Computed values

1. decomposition of SiH₃Cl* to SiH₂Cl* + H* over Co/Si-terminated CoSi(100) in the presence of preadsorbed atomic chlorine (8.5 atoms/nm²), cell cross-section 1.17 nm^2: optB88-vdW//rev-vdW-DF2 (remark: the same calculation in rev-vdW-DF2 missed its lab check on clean surfaces' barriers; the surface itself rearranges; an adsorbed state may be short-lived) activation barrier from the adsorbed reactant 1.19 eV
2. La₂Si₂O₇ in the amorphous state, one N2 molecule, lowest-energy site in one cell, centered 1.54 Å from the nearest atom of the pristine glass, shortest contact N–La 2.73 Å: PBE0-D3(BJ) on r2SCAN+rVV10 geometries (remark: not checked against measurements; a learned potential made the glass; bonds of the glass change) solution energy (from the free gas, negative if bound) 0.26 eV
3. AlCl₂* → AlCl* + Cl* on the Al-terminated D0₂₃ ZrAl₃(110) surface: rev-vdW-DF2 Al-Cl distance in the transition state (breaking bond) 3.08 Å, magnitude of the transition state's imaginary frequency (rigid slab) 79 cm-1, net Bader charge on the adsorbate in the transition state -0.97 e, zero-point correction to the forward barrier -0.01 eV
4. amorphous In-Ga-Zn-O (In:Ga:Zn = 2:3:1), O atom (bonded to 2 In and 1 Ga; 2.53 Å from the defect) at interstitial H (charge +1; as a hydroxyl; nearest metals Ga at 2.4 Å, Ga at 2.5 Å, In at 2.7 Å, Ga at 2.9 Å and Ga at 3.0 Å): DFT (r2SCAN) (remark: not checked against measurements; a learned potential made the glass; without the cell's charged background, about 0.2 eV higher per unit of positive charge; with the core hole its sign may differ) initial-state O 1s binding-energy shift (relative to its element's mean in the defect-free film) -0.11 eV, initial-state O 1s binding-energy shift (relative to the same atom without the defect) 0.08 eV
5. Ni₂Si [Pnma, no. 62], vacancy-mediated migration of Mn, at a Ni lattice site with a paired Ni vacancy, cell axes ordered b < a < c: PBEsol on r2SCAN geometries (remark: the same calculation in r2SCAN missed its lab check) activation energy of diffusion at a fixed vacancy concentration 1.24 eV
6. clean Mo(110), C atom (bonded to H and 2 C, and to Mo of the surface; C-C 1.49 Å, C-surface Mo 2.09 Å; one of 2 alike) of intact adsorbed Mo(C6H6)2, coverage = 0.89/nm2: r2SCAN on r2SCAN+rVV10 geometries (remark: partly dissociated, with a bond stretched by over 18%) Bader charge of C (ground state) -0.23 e, Bader charge of C (with the core hole, counting its charge) -1.16 e, adsorbate's gain of Bader electrons with the core hole (which overstates the charge transfer) 0.90, range of the initial-state C 1s shifts over the like atoms (highest less lowest) 0.31 eV
7. RuSi [Pm-3m, no. 221], Mn incorporated on the Ru sublattice: RPBE on r2SCAN geometries (remark: not checked against measurements) solution energy (against bulk Mn and bulk Ru) 0.46 eV
8. Mo at the Σ9 (114)[1-10] symmetric tilt boundary in body-centred cubic W, substitutional at W site, 1.17 solute atoms/nm²: r2SCAN + Landauer transport (remark: this method missed its lab check on pure metals' clean boundaries; may not be converged) specific resistance added to the clean boundary's 0 fΩ m², specific resistance 1.32 fΩ m², mean electron reflection probability 53.5 %, Landauer conductance per area 0.4047 ×10¹⁵ S/m²